First-principles data

formula & space group & case & theory & V/N [Å3/atom] \\
\hline
BaO$_6$SnZr$_2$ & P4/mmm, tetragonal & - & PBE & 14.9 \\
YInAl2O6 & R32 & - & PBE & 10.3 \\
F$_4$RbTl & P4/mbm, tetragonal & - & LDA & 17.9 \\
SiGe & Cm & - & PET-OMat-S (machine-learned potential) & 22.0 \\
HfN$_3$Zr$_2$ & P$\bar{3}$m1, trigonal & - & PBE & 12.0 \\
Hg$_2$N$_2$Zn & I4/mmm, tetragonal & - & PBE & 15.9 \\
SrHgPBr & Pmm2 & -1% uniaxial strain along [010] & MACE-MPA-0+D3(BJ) (machine-learned potential) & 30.3 \\
ordered In$_{0.4}$Ga$_{0.6}$P$_{0.8}$As$_{0.2}$ & Imm2, orthorhombic & +1.6% biaxial strain in the (010) plane & PET-OMat-S+D3(BJ) (machine-learned potential) & 23.3 \\